DFT results

Crystal & Symmetry & Case & Method & Remark & Result & experiment \\
\hline
AlB3N3As & Pm & S substituting for N (site 3 of 3), 1 in 12 & r2SCAN & - & density of states within about 0.4 eV of the Fermi energy 0.168 states/eV per atom & - \\
Hf4C2AsS & P-6m2 & (11-20) surface, 8.4 Å film & r²SCAN+SOC & - & density of states within about 0.2 eV of the Fermi energy 0.428 states/eV per atom & - \\
FeCoN2 & P-4m2 & - & PBEsol+DMFT & - & largest persistent d-electron local moment in the paramagnet 0.302 μ_B; maximum short-time (τ = 0) d-shell moment 1.852 μ_B; mass enhancement factor 1.494 & - \\
ilmenite-type zinc metatitanate & - & - & PBE0 & - & calculated largest spacing between adjacent energy levels near the Fermi level 5.526 eV; calculated energy separation between the highest filled and lowest empty states 5.526 eV & band gap = 3.1 eV \\
HfV$_{2}$MoO$_{6}$ & R3, No. 146 & - & r2SCAN & - & formation energy -2.59 eV/atom & - \\
BaMnPtO$_{6}$ & P312, No. 149 & - & PBEsol+SOC & doubtful: the moment doesn't fit the electron count, so bands are partly filled on this k-mesh & largest on-site spin moment 1.991 μ_B; maximum absolute site-resolved orbital moment m$_{orb}$ 0.082 μ_B & - \\
tavorite-type FeSO$_{4}$F & C2/c, No. 15 & point defect Cl$_{O}$ (site 1 of 2), 1 in 16 & r2SCAN & not the ground state & avg. dopant–NN distance 2.031 Å; per-atom volume change ΔV/V$_{0}$ 8.845 % & - \\
Sc$_{2}$ZnAl & P4/mmm, No. 123 & (110) slab, 9.3 Å film & mBEEF & - & density of states within about 0.2 eV of the Fermi energy 0.809 states/eV per atom & - \\